DFT results

Within DFT-PBEsol, Ti substituting for Si in FeSi2 (space group P4/mmm) (1 in 16) is found to have a substitution energy of 0.35 eV. A Rh atom occupying an Ir lattice site (Rh(Ir)) in LaIr2B2N (space group No. 139) (1/10 substitution) was studied in PET-OMat-S (machine-learned potential), where its substitution energy equals -0.07 eV. A Ga atom occupying an As lattice site (Ga(As)) (next to 6 Nb) in TaNbCAs (space group No. 187) (1/8 substitution) was studied in AM05 (remark: doubtful: it includes the strain energy of another functional's geometry), where its substitution energy equals 0.56 eV. Within MACE-MPA-0 (machine-learned potential), Ni substituting for Mn in MnAu4Ag (space group P4/mmm) (1 in 4) (remark: not the ground state) is found to have a substitution energy of 0.76 eV.